Crystal & Method & Remark & Lowest hopping diffusion barrier [eV] \\
\hline
a single V adatom on Mo(100) & RPBE & the same calculation in r2SCAN+rVV10 missed its lab check on barriers & 0.936 \\